Simulation summary

Q: What does a fit to the RPA's screening (on r2SCAN's bands) give for SrGeSe2 [Pmc2_1]?
A: The inverse screening radius is 1.19 Å⁻¹.

Q: What does r²SCAN give for the (11-21) surface of ScFeGe [P-62m]?
A: The Ead of H using r²SCAN is -1.118 eV, the ΔE_ads(CO) at the r²SCAN level is -2.68 eV and the r²SCAN adsorption energy difference ΔE_H − ΔE_CO is 1.56 eV.

Task: estimate the r2SCAN+rVV10 result for HoTeI [Pmmn].
Answer: cell volume per atom 37.6 Å3/atom

Q: What does r²SCAN give for KSr2BiF8 [I4/mmm]?
A: The orientationally averaged coefficient of linear thermal expansion αL at 300 K from fully quasiharmonic r²SCAN calculations is 23.2 ppm/°C and the degree of cancellation of the positive thermal expansivity contribution by negative-γ phonon modes at T = 300 K (r2SCAN meta-GGA) is 0.00 %.

Task: estimate the r2SCAN, against HSE06's band edges result for a substitutional W impurity at the Nb site (W_Nb) in LiNb3O8 (lithium triniobate) [P2_1/c].
Answer: depth of the donor charge transition level from the CBM 0.68 eV, energy separation between the deepest defect level and the nearest band edge 0.68 eV, defect emission peak energy 3.13 eV and classical carrier capture barrier ΔEb 3.00 eV

Q: What does r²SCAN give for the (111) face of L12 TaCo3 [Pm-3m]?
A: The ΔE_ads(H2O) at the r²SCAN level is -0.86 eV, the ΔE_ads(NH3) at the r²SCAN level is -1.25 eV and the E_ads(H2O) − E_ads(NH3) (r2SCAN) is 0.385 eV.

Q: What does r²SCAN give for Nb36Ga17C18As [P-6m2]?
A: The ρ is 7.70 g/cm^3, the decomposition energy (negative if stable) is 5 meV/atom, the atomization energy per atom is 6.44 eV per atom and the total density of states (TDOS) at EF is 0.39 per eV per atom.

Q: What does r²SCAN give for Fe2CoGe [Pmmn]?
A: The cell volume per atom is 12.1 Å3/atom.

Task: estimate the HSEsol result for Mg2HgSe3 [Cc].
Answer: theoretical minimum vertical gap between the valence and conduction bands 2.13 eV, theoretical Eg^SOC 2.01 eV, ρ 5.05 g/cm^3 and decomposition energy (negative if stable) 26 meV/atom

Task: estimate the HSE result for BaBi2Ta2O9 [Fmm2].
Answer: magnetic moment 0.00 μB/atom

Q: What does r²SCAN give for Mg2BN2Br [C2/c]?
A: The cell volume per atom is 15.4 Å3/atom.

Q: What does r²SCAN give for the (100) face of Ti3TaN2 [P2_1/m]?
A: The surface energy per unit area is 3.14 J/m2.

Q: What does r²SCAN give for Re4As5S4 [F-43m]?
A: The ρ is 8.44 g/cm^3, the decomposition energy (negative if stable) is 9 meV/atom, the atomization energy per atom is 4.73 eV per atom and the total density of states (TDOS) at EF is 0.21 per eV per atom.

Q: What does HSE give for HfSn15Te16 [R-3m]?
A: The theoretical bandgap is 0.00 eV.

Q: What does r²SCAN give for the (010) face of TiW2Re [Immm]?
A: The work function Φ is 4.67 eV.

Task: estimate the r²SCAN result for Ag2W2O7 (silver pyrotungstate) [P-1].
Answer: E_form -1.75 eV per atom

Q: What does r2SCAN+rVV10 give for HfZr2N3 [P-3m1]?
A: The modulus of rigidity is 164 GPa and the tensile modulus is 411 GPa.

Q: What does r²SCAN give for Ba2HoTaO6 (barium holmium tantalate) [Fm-3m] (remark: 4f levels left out)?
A: The theoretical bandgap is 4.01 eV.

Q: What does r²SCAN give for Bi16Sc15TaO48 [R3]?
A: The E_form is -2.51 eV per atom.

Task: estimate the r²SCAN result for Os5Pt [Cmmm].
Answer: ρ 22.31 g/cm^3, decomposition energy (negative if stable) 153 meV/atom, atomization energy per atom 7.56 eV per atom and total density of states (TDOS) at EF 0.71 per eV per atom

Q: What does r²SCAN give for Zn12Ti23GeO60 [Cm]?
A: The cell volume per atom is 13.2 Å3/atom.

Q: What does r2SCAN+rVV10 give for the (11-24) face of SrCuBi [P6_3/mmc]?
A: The ionisation energy is 3.59 eV.

Task: estimate the r2SCAN+rVV10 result for ThMo2Ge2C [P4/mmm].
Answer: ρ 9.76 g/cm^3, decomposition energy (negative if stable) -39 meV/atom, atomization energy per atom 6.17 eV per atom and total density of states (TDOS) at EF 0.43 per eV per atom

Q: What does r²SCAN give for mu-Mo6Fe7?
A: The cell volume per atom is 13.3 Å3/atom.